Simulation summary

[DFT (PBE)] SeTe₇W₄ in #156, v_Te⁰ defect (site 6 of 7), 36-site supercell, all Δμ = 0 relative to the elemental phases (remark: doubtful: it includes the strain energy of another functional's geometry): defect formation energy = 2.58 eV
[DFT (PBEsol)] MoSi₄W in #65: lowest ω_opt(Γ) (< 0 if imaginary) = 175.0 cm-1
[Stillinger-Weber (force field)] Hg₂SeTe in #160: atomic volume = 30.8 Å³/atom
[r2SCAN meta-GGA] 3R-niobium disulfide in #160: D(E) averaged from about 0.2 eV below to about 0.2 eV above EF = 0.834 states/eV per atom, mean carrier speed at the Fermi energy = 2.497 10⁵ m/s
[DFT (PBEsol)] GaIn₂O₆Sc in #146, Sn_In defect (site 2 of 2), site fraction 1/8: substitution energy E_sub = 1.00 eV
[DFT (PBE)] As₂In₃Sb in #8: atomic volume = 31.8 Å³/atom
[r2SCAN meta-GGA] GaSc in #221: D(E) averaged from about 0.2 eV below to about 0.2 eV above EF = 0.421 states/eV per atom, mean carrier speed at the Fermi energy = 4.489 10⁵ m/s
[DFT (PBE)] C₅Ta₂Zr₃ in #12, v_Zr⁰ defect (site 2 of 2), 30-atom supercell: D(E) averaged from about 0.4 eV below to about 0.4 eV above EF = 0.208 states/eV per atom